Computed values

Q: What does GGA-PBE give for a 2D sheet of ZrMoSe4?
A: The D(E) averaged from about 0.2 eV below to about 0.2 eV above EF is 0.547 states/eV per atom.

Q: What does rVV10 give for GeYGa3Te7 (P3m1, No. 156)?
A: The heat of formation is -0.37 eV per atom.

Q: What does rev-vdW-DF2 give for AlB4As5 (R3m, No. 160)?
A: The atomic volume is 15.6 Å³/atom.

Q: What does rev-vdW-DF2 give for ordered K0.5Li0.5TaO3 (R3, No. 146) (+2.4% biaxial strain in the (0001) plane)?
A: The conduction-band effective mass is 0.72 m₀.

Task: estimate the DFT-LDA result for Sn2Ge5Se7 (C2/m, No. 12).
Answer: atomic volume 22.5 Å³/atom

Q: What does r2SCAN meta-GGA give for Al8P3As5 (P2)?
A: The atomic volume is 21.9 Å³/atom.

Task: estimate the revPBE result for PbTiO2S (Pmm2, No. 25) (remark: doubtful: it includes the strain energy of another functional's geometry).
Answer: heat of formation -1.62 eV per atom

Q: What does GGA-PBEsol give for LaTiGa4 (P6/mmm, No. 191) (on the lattice of SrTiGa4)?
A: The D(E) averaged from about 0.2 eV below to about 0.2 eV above EF is 0.589 states/eV per atom.

Task: estimate the SCAN result for ordered Sn0.5Si0.5O2 (Cmmm, No. 65) (-3% biaxial strain in the (100) plane).
Answer: calculated minimum direct energy gap 3.354 eV

Task: estimate the GGA-PBEsol result for YMn2GeC (Cmcm) (spins ferromagnetic).
Answer: calculated Eg 0.00 eV

Task: estimate the revPBE result for ordered ZnSe0.5Te0.5 (P3m1, No. 156).
Answer: lowest q = 0 optical phonon frequency ν_opt (minus sign if imaginary) 46.35 cm^-1

Task: estimate the DFT-LDA result for Se3Cl2 (P21/c) (+1.2% uniaxial strain along [100]).
Answer: strain energy per atom 0.207 meV atom⁻¹ and uniaxial stress (+ tensile, − compressive) 0.320 GPa